Computed values

At the r2SCAN+rVV10 level, P$_2$Sr$_4$Te (Fd$\bar{3}$m) (at 300 K) shows a cubic anharmonic force as a percentage of the harmonic force at classical thermal displacements of 21, a percent of heat-carrying phonon scattering due to four-phonon processes of 5 and a percentage of lattice thermal conductivity from wave-like tunnelling of 10.
At the r2SCAN+rVV10 and r2SCAN level, Bi$_4$Cu$_3$La$_3$ (I$\bar{4}$3d) shows a vibrational frequency with the highest IR intensity of 119 1/cm, an infrared intensity I$_{IR}$ of the strongest IR-active phonon of 734 km/mol, a sum of IR intensities of 1018 km/mol and a highest polar LO phonon frequency of 163 1/cm.
At the r2SCAN meta-GGA level, Rb2NaHoF6 (I4/m) shows a formation energy from the elements of -3.61 eV per atom.
At the r2SCAN meta-GGA level, melilite-type Be$_2$GeO$_7$Y$_2$ shows a Be–O nearest-neighbor distance of 1.56 Å, a Ge–O nearest-neighbor distance of 1.74 Å and an Y–O nearest-neighbor distance of 2.25 Å.